{"compound": "Sc2RuPtGa4", "space_group": "#38", "method": "DFT (r2SCAN)", "interband ε2 at 3 eV": 12, "interband ε2 at 5 eV": 9.6}
{"compound": "Sr2Cu3AgSb4", "space_group": "#115", "method": "DFT (r2SCAN)", "interband ε2 at 0.5 eV": 37, "interband ε2 at 0.75 eV": 19, "interband ε2 at 1 eV": 12, "interband ε2 at 1.25 eV": 6.2, "interband ε2 at 1.5 eV": 4.4, "interband ε2 at 2 eV": 6.9}